Compound, Space group, Method, "E_rel (reference: C2/m ordering, 56% unlike pairs) [meV per atom]"
BiSbSeTe2, Cm, PBE+D3, 1.410